| Formula | Space group | Case | Theory | Remark | Result |
|---|---|---|---|---|---|
| trigonal Ag2BaMgO8V2 | No. 147 | F replacing O (F(O)), Wyckoff position 2d (1/3, 2/3, 0.98) | r2SCAN with HSE06 band edges | further charges may be stable | 300 K emission peak width (FWHM) for capture of a VBM hole by the 0 charge state 0.67 eV |
| Dy(IO3)3 | P21/c | S on O's site, site 4e at 0.37 0.66 0.05 | r2SCAN with HSE06 band edges | further charges may be stable | emission FWHM at 300 K for electron capture in charge state +4 0.56 eV |
| orthorhombic B2NbNi | No. 62 | (100) surface plane, outermost layer Nb, subsurface B | DFT (r2SCAN) | - | WF 4.12 eV |
| In2SnSe4 | C2/m | (100) surface, ending in half a plane of Sn over Se | r2SCAN+rVV10 | - | mean in-plane tensile surface stress 0.3 N/m |
| LaCr2Al20 | Fd-3m | (111) surface, ending in La over 3 Al | DFT (r2SCAN) | - | WF 3.35 eV |
| monoclinic Cl5NSi2 | No. 14 | (001) surface plane, outermost layer Cl, subsurface Cl, Cl, Si and N | r2SCAN+rVV10 | - | surface energy per unit area 0.10 J/m^2 |
| perovskite MnO3V | No. 62 | (100) surface plane, outermost layer 2 O, subsurface MnO | DFT (r2SCAN) | - | perpendicular relaxation of the outermost oxygen atoms away from the slab's central plane -0.04 Å |
| 2H-tungsten(IV) selenide | - | Se antisite on the W site (Se(W)) | hybrid DFT (HSE06) | - | (0/-) acceptor level above the valence band 0.89 eV; (0/-) acceptor level below the conduction band 0.63 eV |
| β-tungstia | No. 60 | O self-interstitial (O(i)) | r2SCAN with HSE06 band edges | further charges may be stable | (2+/0) transition level above the valence band 1.68 eV; (2+/0) transition level below the conduction band 1.20 eV; (0/2-) transition level above the valence band 2.34 eV; (0/2-) transition level below the conduction band 0.54 eV |
| wurtzite beryllium monoxide | - | Na diffusing interstitially, q = +1 | CCSD(T) embedded in RPA+ | this method missed its lab check | migration energy within the (0 0 1) plane 0.66 eV |
| Al5As3S3 | Pmm2, orthorhombic | Pr-on-Al substitution, 2g site at (0, 0.35, 0.03) | r2SCAN with HSE06 band edges | - | number of unpaired spins in the +1 charge state (4f electrons not counted) 1; number of unpaired spins in the 0 charge state (4f electrons not counted) 0.00 |
| monoclinic C6H6Cl2FeN2S2 | No. 15 | (100) surface plane, outermost layer H, subsurface C | r2SCAN+rVV10 | - | surface energy per unit area 0.16 J/m^2 |
| α-aluminum(III) oxide | No. 167 | vanadium replacing Al | hybrid DFT (HSE06) | - | 300 K emission peak width (FWHM) for capture of a VBM hole by the -1 charge state 0.78 eV |
| bixbyite In2O3 | Ia-3 | C on O's site next to Zr on In's site | PBE0 | the host may rearrange around C_O–Zr_In(+5); C_O–Zr_In(+5) may not be converged; C_O–Zr_In(+2) has rearranged away from the named sites | (5+/2+) transition level above the valence band 2.34 eV |
| hexagonal Al3C3Y | No. 194 | - | DFT (r2SCAN) | - | ΔH_f -0.43 eV atom⁻¹ |
| rhombohedral NiO3Pt | No. 148 | (0001) surface plane, outermost layer Ni, subsurface 3 O | r2SCAN+U | - | perpendicular relaxation of the outermost nickel atoms away from the slab's central plane -0.42 Å |